triclinic copper tungstate by DFT-PBEsol (remark: not the ground state) -> formation energy -1.6 eV per atom [experiment: formation enthalpy = -1105 kJ/mol (298 K)]
Ge3Si in P21/m, (010) surface, 11.8 Å film, hydrogen-capped by sX-LDA -> calculated smallest direct gap 1.379 eV
TaNi4Cu intermetallic in F-43m, Fe substituting for Ni (Fe_Ni), 1 in every 16 substituted by DFT (r2SCAN) -> substitution energy 0.6 eV
CuAuSn in I4/mmm, (100) surface, 8.2 Å film by hybrid DFT (HSE06) (remark: doubtful: the k-mesh, or the interpolation on it, may be too coarse) -> work function 4.4 eV
ordered HfSnS2.5Se1.5 in Pm, Sb substituting for S (Sb_S) (site 2 of 5), 1 in every 10 substituted by DSH (remark: doubtful: a missing or small moment may come from starting with too little spin, or none) -> calculated gap between filled and empty levels 0.000 eV, net spin moment of the cell 0.000 μB, largest spin moment on one atom 0.000 μB
YPd2Ga intermetallic in Pnma, (001)-oriented surface, film thickness 8.3 Å by WC (remark: doubtful: it includes the strain energy of another functional's geometry) -> surface energy 1.5 J/m²
CaPd4Al6 intermetallic in P-6m2 by BLYP -> density of states within about 0.4 eV of the Fermi level 0.349 states/eV per atom
SrSO2 in Aea2 by MS1 (remark: doubtful: the cell and its end members may not have kept one structure) -> energy of mixing from SrS3 and SrO3 in the Aea2 structure -550.5 meV/atom
RhCu6Ag2 intermetallic in Imm2 by DFT (r2SCAN) -> volume 13 Å³ per atom
CaLaPdAu intermetallic in F-43m by DFT-PBEsol -> formation energy -0.7 eV per atom
ordered Hf2.5Zr0.5C2N in P3m1, Cl substituting for C (Cl_C) (site 1 of 4), 1 in every 16 substituted by PET-OMAD-S (machine-learned potential) -> substitution energy 2.6 eV
SrAu6Si (strontium gold silicide) in R-3m, (10-10)-oriented surface, film thickness 5.8 Å by DFT (r2SCAN) -> mean distance to the nearest neighbour 2.553 Å, distance between the film's outermost nuclei 5.198 Å, shortest distance between two atoms 2.412 Å
Ni2CuGeO6 in R3 by PET-OMat-S (machine-learned potential) -> volume 10 Å³ per atom
PtPd3Cu3 intermetallic in R-3 by DFT (r2SCAN) -> lattice constant a 7.086 Å, lattice constant c 13.14 Å
RhNiZn2 intermetallic in Fm-3m, (110)-oriented surface, film thickness 8.2 Å by vdW-DF3-opt2 -> work function 4.9 eV
LaGa2Si2 in P-3m1 by DFT (r2SCAN) -> lattice constant a 4.306 Å, lattice constant c 6.799 Å, density 5.088 g/cm³, mean distance to the nearest neighbour 2.629 Å, mean distance from Si to its 4 nearest neighbours 2.521 Å
SrS3 in Aea2, (100) surface, 16.9 Å film by optB88-vdW -> surface energy 0.5 J/m²
ordered InP0.5Sb0.5(010) slab in Cm, film thickness 4.4 Å by hybrid DFT (HSE06) -> calculated band gap 2.1 eV
Y3NbRu4 in P4/mmm, neutral Ru vacancy (9-fold site), 32-atom cell by r2SCAN+SOC -> density of states within about 0.4 eV of the Fermi level 0.576 states/eV per atom
AlGa4BAs4Sb2 in Cm by DFT-PBEsol -> hole mass (harmonic mean over directions) 0.088 m_e, shear modulus (Hill average) 43.57 GPa, Young's modulus (Hill average) 108.1 GPa, highest zone-centre vibration of the computed cell 538.0 cm⁻¹, energy of mixing from Ga2BAs2Sb and Ga2AlAs2Sb in the Imm2 structure 17.61 meV/atom, Poisson's ratio (Hill average) 0.241
In2CuAgTe2S2 in Fmm2 by hybrid DFT (HSE06) -> calculated band gap 0.5 eV
ordered Mg0.5Hg0.5S(010) slab in Cm, film thickness 10.3 Å by hybrid DFT (HSE06) -> calculated smallest direct gap 2.640 eV
disilicon carbide in I-4m2, As substituting for Si (As_Si) (next to 4 C), 1 in every 20 substituted by TM (remark: doubtful: it includes the strain energy of another functional's geometry) -> substitution energy 2.9 eV
CaTiO3 in R-3, (10-11) surface, 4.4 Å film by DFT-PBEsol -> surface energy 0.9 J/m²
tribarium silicate in I4/mcm, Co substituting for Si (Co_Si), 1 in every 4 substituted by optPBE-vdW -> net spin moment of the cell 4.999 μB, largest spin moment on one atom 2.916 μB
Cu3Al2InSe6 in C2 by r2SCAN+D3(BJ) (remark: doubtful) -> static dielectric constant 10
Ti2TaMo6 in C2/m, (010) surface, 13.2 Å film by r2SCAN+SOC (remark: doubtful: it includes the strain energy of another functional's geometry) -> surface energy 2.9 J/m²
α-AgGaO2 in R-3m, B substituting for Ga, 1 in 7 by DD-RSH-CAM -> calculated widest gap near the Fermi level 2.309 eV, calculated gap between filled and empty levels 2.309 eV [experiment: undoped AgGaO2 (α, delafossite, R-3m): band gap = 2.38 eV]
ordered In0.25Ga0.75P0.25As0.75(11-20) slab in R3m, film thickness 4.0 Å by SOGGA -> electron affinity 3.6 eV
ZrHfCSi in P4/mmm by hybrid DFT (HSE06) (remark: doubtful: it includes the strain energy of another functional's geometry) -> formation energy -0.5 eV per atom
FeAg3F7 in Cmmm, Br substituting for F (2-fold site), 14.3% Br by DFT (r2SCAN) (remark: not the ground state; doubtful) -> mean distance from the doped site to its 2 nearest neighbours 2.540 Å
ordered In0.5Al0.5BN2 in Pmm2 by DFT-PBEsol -> calculated widest gap near the Fermi level 2.131 eV, calculated gap between filled and empty levels 2.131 eV